Calculated properties

crystal & system & theory & remark & log10 of the forward rate constant in s⁻¹ (200 °C) & log10 of the forward rate constant in s⁻¹ (300 °C) & log10 of the forward rate constant in s⁻¹ (400 °C) \\
\hline
the reaction RuCp2* → Ru(cyclo[CCHCHCHCH])(Cp)* + H* on Ru(0001) precovered with 7.5 NH per nm² & 1.59 nm² cell & harmonic transition-state theory on r2SCAN+rVV10//rev-vdW-DF2 & the same calculation in rev-vdW-DF2 missed its lab check on clean surfaces' barriers; may be too fast, as any rise to the separated fragments isn't counted & 9.9 & 10.4 & 10.7 \\
MoO$_{2}$Br$_{2}$* → MoOBr$_{2}$* + O* on Mo(110) precovered with 8.0 O/nm² & cell cross-section 1.12 nm^2 & harmonic transition-state theory on rev-vdW-DF2 & this method missed its lab check on clean surfaces' barriers; the layer rearranges into a higher form than its reference, and a lower one may exist; it may split as it lands; the barrier may be far too high, as the path may not begin at the reactant's lowest pose; the saddle has no imaginary mode on a rigid slab & 7.5 & 8.4 & 9.1 \\